First-principles data

| compound | symmetry | case | method | result | experiment |
|---|---|---|---|---|---|
| CrMoO6 | - | sheet, +1% biaxial strain in its plane | HSE06 hybrid DFT | computed E_gap 2.5 eV | - |
| Bi2MnGeTe5 | P3m1 | - | r2SCAN meta-GGA | hole conductivity effective mass (directional harmonic mean) 0.108 m_e; largest atomic spin magnetic moment 4.257 μ_B | - |
| Zn5STe4 | R3m | - | DFT-LDA | formation energy -0.4 eV per atom | - |
| BaSrZr2O6 | Fm-3m | - | revPBE | computed E_gap 3.4 eV | - |
| gallium(III) phosphide (GaP) | R-3m | - | MS2 | computed E_gap 1.1 eV | GaP (F-43m): band gap 2.24 eV (300 K) |
| Co3Ni2Si10 | C2/m | +2% uniaxial strain along [001] | DFT (PBEsol) | maximum first-shell bond length around silicon 2.687 angstrom; ⟨ε⊥⟩ -0.489 % | - |
| TiMoS4 | P-6m2 | - | PBE+D3(BJ) | volume 18 Å^3/atom | - |
| Ga3AlN4 | P-43m | +1% uniaxial strain along [111] | DFT (PBEsol) | lowest optical phonon frequency at Γ (imaginary shown as negative) 188.6 cm^-1; relative permittivity εr (electronic contribution, averaged over directions) 5.546; polarization-averaged long-wavelength refractive index 2.355; optical birefringence (extraordinary minus ordinary) 0.016 | - |